| crystal | functional | result |
|---|---|---|
| Fm-3m Yb(111) on Fm-3m Rb2Se(111) | r2SCAN+rVV10 | shortest distance across 3.13 Å; interface dipole 2.20 eV |
| body-centered cubic Ta(110) on top of tetragonal FePd(101), fit 2 | r2SCAN+rVV10 | work of separation 4.54 J/m²; shortest distance across 2.56 Å; contact potential 0.264 eV |